{"compound": "amorphous Al₂O₃ with 7.2 OH per 100 Å² of surface", "system": "reaction GaCl3 → GaCl2* + Cl*, 1.11 nm² cell", "method": "ωB97M-V//r2SCAN+rVV10", "remark": "r2SCAN+rVV10 missed its lab check on barriers; a higher saddle may lie on the way; one patch of a glass that a learned potential made; other bonds change too; the slab has a lower form", "transition-state level, with the zero of energy at the separated reactants [eV]": -1.89}
{"compound": "TiSi2", "space_group": "Cmcm", "system": "Al on Ti's site", "method": "r2SCAN", "remark": "not checked against measurements", "relative formation energy of Al (most stable site = 0) under extreme Ti-rich conditions, at which a native defect forms at no energy cost [eV]": 4.08, "relative formation energy of Al (most stable site = 0) under extreme Si-rich conditions, at which a native defect forms at no energy cost [eV]": 0.43, "formation energy above that of the most favorable Al site, for chemical potentials at the middle of their allowed range [eV]": 2.25}